compound & symmetry & system & method & result \\
\hline
Sb4BNAs4 & I-4 & - & MACE-MPA-0 (machine-learned potential) & elastic constant C44 0.72 GPa; Poisson's ratio (Hill average) 0.449; longitudinal speed of sound in a polycrystal 2.485 km/s; transverse speed of sound in a polycrystal 0.755 km/s; elastic Debye temperature 88.83 K \\
rhombohedral ordered In0.2Ga0.8Sb & R3m, rhombohedral & at 6 GPa & PET-OMAD-S (machine-learned potential) & lowest optical phonon at the zone centre (negative if imaginary) 17.51 cm⁻¹ \\